Simulation summary

At the r²SCAN+rVV10 level, C₈H₁₂CaN₂O₈ (P2₁/c) shows a principal EFG component Vzz at the Ca site of -0.89 ×10²¹ V/m², an asymmetry parameter of the electric field gradient at Ca of 0.10, a magnitude of the Ca quadrupole coupling constant of 0.874 MHz, a highest Ca NQR frequency of 0.187 MHz, a principal EFG component Vzz at the N site of -8.19 ×10²¹ V/m² and an asymmetry parameter of the electric field gradient at N of 0.10.
At the HSE06 level, ordered Mg₀.₅Cd₀.₅Se₀.₅S₀.₅ (P3m1) shows a theoretical band gap Eg of 2.77 eV.
At the r2SCAN level, Tm₅Si₂Sb₂ (Cmce) shows a density of electronic states at εF of 0.58 per eV per atom.
According to r2SCAN, apatite-type barium bromophosphate has a theoretical direct band gap of 5.86 eV.